Simulation summary

HSE06@PBE run on LiCl (space group Immm, #71), neutral Li self-interstitial (Li_i), 32-atom simulation cell, +1.6% equibiaxial strain parallel to (110) finished: calculated largest Eg near the Fermi energy = 5.873 eV, calculated occupied-unoccupied gap = 1.460 eV, net spin magnetization integrated over the cell = 1 μB, maximum site-projected spin moment = 0.045 μB [expt.: undoped LiCl (NaCl structure, Fm-3m): band gap = 9.5 eV (approximate value)]
PBEsol run on VCoSi (space group F-43m, #216), Pd substitutional on Co (Pd_Co), with 12.5% palladium finished: calculated largest Eg near the Fermi energy = 0.499 eV, calculated occupied-unoccupied gap = 0.000 eV